Computed values

Within DFT (PBEsol), Ca2NaSbO (space group P4/mmm) is found to have a ΔEf of -1.68 eV atom⁻¹.